Calculated properties

crystal & system & functional & remark & result \\
\hline
InGaZnO₄ in a low-density amorphous state at 5.53 g/cm³ & Ga atom (bonded to 4 O; 2.66 Å from the defect) at an O vacancy holding two H (charge 0; as two H on metals; the missing O was bonded to 2 In, 1 Ga and 1 Zn; nearest metals Ga at 1.7 Å, Zn at 2.1 Å, In at 2.5 Å, In at 2.8 Å and Ga at 2.9 Å) & DFT (r2SCAN) & not checked against measurements; a learned potential made the glass; with the core hole its sign may differ & initial-state Ga 1s binding-energy shift (relative to its element's mean in the defect-free film) 0.01 eV; initial-state Ga 1s binding-energy shift (relative to the same atom without the defect) -0.21 eV \\
amorphous In-Ga-Zn-O (In:Ga:Zn = 1:2:1) & Ga atom (bonded to 4 O; 3.72 Å from the defect) (the lower in shift of 2 such) at an O vacancy (charge 0; the missing O was bonded to 3 In and 1 Ga; nearest metals In at 1.3 Å, Ga at 2.0 Å, In at 2.4 Å, In at 2.5 Å and Zn at 3.1 Å) & DFT (r2SCAN) & not checked against measurements; a learned potential made the glass; with the core hole its sign may differ & initial-state Ga 1s binding-energy shift (relative to its element's mean in the defect-free film) 0.08 eV; initial-state Ga 1s binding-energy shift (relative to the same atom without the defect) 0.10 eV \\
amorphous In-Ga-Zn-O (In:Ga:Zn = 1:4:1) & Ga atom (bonded to 4 O; 2.70 Å from the defect) at an O vacancy (charge +2; the missing O was bonded to 1 In and 2 Ga; nearest metals In at 2.2 Å, Ga at 2.7 Å, Ga at 2.8 Å, In at 3.3 Å and Ga at 3.5 Å) & DFT (r2SCAN) & not checked against measurements; a learned potential made the glass; without the cell's charged background, about 0.2 eV higher per unit of positive charge; with the core hole its sign may differ & initial-state Ga 1s binding-energy shift (relative to its element's mean in the defect-free film) 0.12 eV; initial-state Ga 1s binding-energy shift (relative to the same atom without the defect) 0.42 eV \\
Ga₂O₃ in the amorphous phase & Ga atom (bonded to 4 O; 2.60 Å from the defect) at interstitial H (charge -1; as H on metal; nearest metals Ga at 1.6 Å, Ga at 2.2 Å, Ga at 2.5 Å, Ga at 2.6 Å and Ga at 3.2 Å) & DFT (r2SCAN) & not checked against measurements; a learned potential made the glass; usually not the lowest form at this charge; includes a lasting rearrangement of the glass; without the cell's charged background, about 0.2 eV higher per unit of positive charge; with the core hole its sign may differ & initial-state Ga 1s binding-energy shift (relative to its element's mean in the defect-free film) 0.01 eV; initial-state Ga 1s binding-energy shift (relative to the same atom without the defect) -0.17 eV \\
amorphous In-Ga-Zn oxide (In:Ga:Zn = 1:3:6) & Ga atom (bonded to 4 O; 3.64 Å from the defect) at an O vacancy holding two H (charge 0; as two H on metals; the missing O was bonded to 1 Ga and 3 Zn; nearest metals Zn at 2.0 Å, Zn at 2.1 Å, Ga at 2.6 Å, Zn at 2.8 Å and Zn at 3.3 Å) & DFT (r2SCAN) & not checked against measurements; a learned potential made the glass; with the core hole its sign may differ & initial-state Ga 1s binding-energy shift (relative to its element's mean in the defect-free film) -0.09 eV; initial-state Ga 1s binding-energy shift (relative to the same atom without the defect) 0.05 eV \\
a-InGaO (In:Ga = 3:1) & Ga atom (bonded to 4 O; 3.76 Å from the defect) (the lower in shift of 2 such) at interstitial H (charge -1; as H on metal; nearest metals In at 1.9 Å, In at 2.0 Å, In at 3.2 Å, In at 3.4 Å and In at 3.5 Å) & DFT (r2SCAN) & not checked against measurements; a learned potential made the glass; usually not the lowest form at this charge; without the cell's charged background, about 0.2 eV higher per unit of positive charge; with the core hole its sign may differ & initial-state Ga 1s binding-energy shift (relative to its element's mean in the defect-free film) -0.26 eV; initial-state Ga 1s binding-energy shift (relative to the same atom without the defect) -0.07 eV \\
amorphous In-Ga-Zn oxide (In:Ga:Zn = 2:1:2) & Ga atom (bonded to 4 O; 3.43 Å from the defect) at an O vacancy holding one H (charge +1; as H on metal; the missing O was bonded to 3 In and 1 Ga; nearest metals Ga at 1.8 Å, In at 2.4 Å, In at 2.5 Å, In at 2.5 Å and Ga at 3.6 Å) & DFT (r2SCAN) & not checked against measurements; a learned potential made the glass; without the cell's charged background, about 0.2 eV higher per unit of positive charge; with the core hole its sign may differ & initial-state Ga 1s binding-energy shift (relative to its element's mean in the defect-free film) -0.05 eV; initial-state Ga 1s binding-energy shift (relative to the same atom without the defect) 0.09 eV \\
a-GaZnO (Ga:Zn = 5:1) & Ga atom (bonded to 4 O; 2.55 Å from the defect) at interstitial H (charge -1; as H on metal; nearest metals Ga at 1.7 Å, Ga at 2.0 Å, Ga at 2.5 Å, Zn at 2.9 Å and Ga at 3.1 Å) & DFT (r2SCAN) & not checked against measurements; a learned potential made the glass; usually not the lowest form at this charge; without the cell's charged background, about 0.2 eV higher per unit of positive charge; with the core hole its sign may differ & initial-state Ga 1s binding-energy shift (relative to its element's mean in the defect-free film) 0.34 eV; initial-state Ga 1s binding-energy shift (relative to the same atom without the defect) -0.20 eV \\
amorphous In-Ga-Zn-O (In:Ga:Zn = 1:3:2) & Ga atom (neighbours O at 1.80, 1.84, 1.86 and 1.89 Å; nearest metal Ga at 2.84 Å), defect-free, quenched sample 3 & DFT (r2SCAN) & not checked against measurements; a learned potential made the glass & initial-state Ga 1s binding-energy shift (relative to its element's mean in the defect-free film) 0.11 eV \\
amorphous Ga-Zn oxide (Ga:Zn = 2:1) & Ga atom (bonded to 5 O; to 4 O without the defect; 2.52 Å from the defect) at interstitial H (charge -1; as a hydroxyl; nearest metals Ga at 2.5 Å, Ga at 2.5 Å, Zn at 2.6 Å, Zn at 2.7 Å and Ga at 3.1 Å) & DFT (r2SCAN) & not checked against measurements; a learned potential made the glass; metals trap two of the electrons, and in HSE06 such forms are almost never as stable as charge +1; includes a lasting rearrangement of the glass; without the cell's charged background, about 0.2 eV higher per unit of positive charge; with the core hole its sign may differ & initial-state Ga 1s binding-energy shift (relative to its element's mean in the defect-free film) -0.18 eV; initial-state Ga 1s binding-energy shift (relative to the same atom without the defect) -0.19 eV \\
a-GaZnO (Ga:Zn = 1:1) & Ga atom (bonded to 5 O; 2.82 Å from the defect) at an O vacancy holding one H (charge -1; as H on metal; the missing O was bonded to 3 Ga; nearest metals Ga at 1.8 Å, Ga at 1.9 Å, Ga at 2.3 Å, Zn at 3.1 Å and Zn at 3.2 Å) & DFT (r2SCAN) & not checked against measurements; a learned potential made the glass; metals trap two of the electrons, and in HSE06 such forms are almost never as stable as charge +1; without the cell's charged background, about 0.2 eV higher per unit of positive charge; with the core hole its sign may differ & initial-state Ga 1s binding-energy shift (relative to its element's mean in the defect-free film) 0.06 eV; initial-state Ga 1s binding-energy shift (relative to the same atom without the defect) -0.02 eV \\
amorphous In-Ga-Zn-O (In:Ga:Zn = 1:1:2) & Ga atom (neighbours O at 1.87, 1.90, 1.93, 1.97 and 2.18 Å; nearest metal In at 2.94 Å; 2.25 Å from the defect) at interstitial H (charge +1; as a hydroxyl; nearest metals Ga at 2.3 Å, Zn at 2.4 Å, Zn at 2.5 Å, Zn at 2.6 Å and In at 3.1 Å) & DFT (r2SCAN) & not checked against measurements; a learned potential made the glass; without the cell's charged background, about 0.2 eV higher per unit of positive charge; with the core hole its sign may differ & initial-state Ga 1s binding-energy shift (relative to its element's mean in the defect-free film) 0.20 eV; initial-state Ga 1s binding-energy shift (relative to the same atom without the defect) 0.56 eV \\